[HSE06] Fe5WSi4, (110) film, about 8 Å thick (on the ordered crystal's own axes), with Co for the outermost Fe: work function = 4.9 eV
[PBEsol] In2 La6 Sb1, film, in (10-10) orientation,, with a thickness of about 8 Å, orientation given in the ordered crystal's own axes: work function = 3.2 eV
[MS-PBEl] Ba2 Cu1 O3 (Immm), (100) face, t_film = 7.5 Å: work function = 1.9 eV
[r2SCAN] Pb6S5 (C2/m), (110) surface, 17.6 Å film: work function = 3.0 eV
[HSE06] B2 Co2 Hf1 (I4/mmm), (100) face, t_film = 5.1 Å: work function = 4.7 eV
[PBEsol] Co2 Ge2 La2 N1 (C2/m), (010) face, t_film = 7.9 Å: work function = 3.7 eV
[r2SCAN] Ga10 Pd1 Sr2 (I4/mmm), (101) face, t_film = 8.6 Å: work function = 4.0 eV
[rMS-RPBEl] BaLaTe2 (R-3m), (11-20) surface, 4.6 Å film: work function = 2.2 eV